When C₂₄H₁₉NO₅S (P1) is calculated with r²SCAN+rVV10, the m_e*[100] is 1.8 m_e. When BaAu₂Al₃ (C2/m) is calculated with r²SCAN, the density of states at the Fermi energy including spin-orbit interaction is 0.35 per eV per atom.